Computed values

a lone Mo adatom on 3% biaxially compressed Cu(110) was studied in DFT-PBEsol (remark: not checked against measurements; the adatom is metastable, as it's lower once it enters or rearranges the surface; the adatom is partly embedded, or the surface buckles under it), where its adatom migration barrier for hopping in the most favourable direction equals 0.208 eV, its adatom migration barrier for hopping in the second most favorable direction equals 1.819 eV and its E$_{a}$ for exchange with a surface atom equals 0.040 eV.